diffusion of the interstitial F along the coincidence interface of Al3Sc(111) with O-terminated α-quartz SiO2(0001), matched at 3:4 surface cells, rotated by 30°, SiO2 strained by 1.7% and 1.7% / GGA-PBEsol (remark: the same calculation in r2SCAN missed its lab check; an idealized interface; a lower structure may exist) / E_segr vs the same defect in bulk Al3Sc (<0 = bound) -3.28 eV
hafnia (#29), hafnium-site indium, charge -2, spin 1/2, about C1 symmetry, nucleus: O with 3 Hf at 2.05 to 2.14 Å, 2.55 Å from the atom with the most spin / PBEsol on HSE06 geometries (remark: this charge is never the stable one; the electron may be partly the host's own) / a_iso(¹⁷O) -54.5 MHz / electron–nuclear dipolar coupling constant T for ¹⁷O (A∥ = A_iso + 2T) -3.37 MHz / ¹⁷O quadrupole coupling constant -1.06 MHz / ∫(ρ↑ − ρ↓) dV over the atom's Voronoi cell 0.050 electrons
β-Si3N4(0001) (NH2: 6.0 nm⁻², NH: 6.0 nm⁻²), band of the N-C stretch of CH2 bonded to C and N (mixed with the N-C stretch of CH3 bonded to N; the higher in wavenumber of 2 such; one mode per cell) at the reacting site before the step N-Hf(NH2)(NEtMe)2* + NH3 → N-Hf(NH2)2(NEtMe)* + HNEtMe (earlier: Hf(NEtMe)4 binds at N-H and loses NEtMe as HNEtMe, then NH3 replaces the grafted group's NEtMe with NH2, releasing HNEtMe), 1.5 nm² cell / rev-vdW-DF2 (remark: not checked against measurements) / infrared intensity I⊥ (per cell, field perpendicular to the surface plane) 9.8 km/mol
the reaction MoO2I2* → MoO2I* + I* on Mo/Si-terminated tetragonal MoSi2(110) / rev-vdW-DF2 (remark: this method puts whole depositions too far uphill) / reaction energy for separately adsorbed reactants and products 0.11 eV
the product complex of the gas-phase ligand exchange TaI5 + GeH4 → TaHI4 + GeH3I, singlet / ωB97X-D3(BJ) / entropy minus the summed entropies of the isolated reactants, all at 1 bar and 298 K -137.8 J/(mol K) / overall charge on the first reactant's atoms by Hirshfeld (stockholder) partitioning -0.06 e
aluminum nitride, complex formed by nitrogen-site oxygen and aluminum-site lithium, charge 0, spin 1/2, about Cs symmetry, nucleus: N with 3 Al at 1.82 to 1.85 Å and 1 Li at 1.92 Å, 3.31 Å from the atom with the most spin, mean of 2 alike / HSE (remark: the sign means little, as η is near 1) / ¹⁴N nuclear quadrupole coupling constant -0.52 MHz / EFG asymmetry parameter η 0.92
O/W(110) (2×1), 0.5 ML in threefold hollow sites, band of the antisymmetric C-H stretch of CH3 bonded to N (3 modes per cell) at the reacting site after the step SiMe3(NMe2) → SiMe3* + NMe2*, 1.1 nm² cell / r2SCAN+rVV10 (remark: the product may have lower forms) / mean bond distance of the stretching bonds 1.095 angstrom / Cartesian interatomic force constant along the bond 29.1 eV/Å²
monoclinic zirconium dioxide, zirconium-site arsenic, net spin 1 μB at charge -2 and 0 μB at charge -3 / DD-r2SCAN (remark: one charge is never the lowest (negative U); the same atoms are lower as another defect; a lower electronic state was found; the host also self-traps holes; such values missed their lab check) / vertical emission energy for radiative capture of a hole by the defect in charge state -3 4.13 eV
(CH3)3CNH2* → CH3C(CH2)(CH3)NH2* + H* on ethylbenzene-precovered Mo(110) (1.7 molecules/nm²), 1.75 nm² cell, PhEt: ethylbenzene / RPBE//rev-vdW-DF2 (remark: the layer rearranges into a higher form than its reference, and a lower one may exist; the search may have missed a lower arrangement of the layer) / intrinsic activation energy of the surface step, from the adsorbed reactant 1.38 eV
palladium silicide (#189), chromium interstitial / optB86b-vdW on r2SCAN geometries (remark: not checked against measurements) / E_sol(Cr) vs. bulk Cr 1.60 eV
Ru(CO)4 on Ru(0001) with 7.9 preadsorbed CO per nm², 1.02 nm² cell / rev-vdW-DF2 (remark: this method missed its lab check on clean surfaces; a ligand is bound by another atom than usual) / adsorption energy (negative values indicate binding) -3.51 eV
cobalt (#194), randomly located boron interstitial defects (B_i), 12.0 per 100 lattice sites, begun with parallel moments / GGA-PBEsol (remark: from only two cells; many defects may have changed form on relaxing; a cell changed shape, which a film might not allow) / g(EF), electronic density of states per atom at the Fermi level 0.93 states/(eV atom)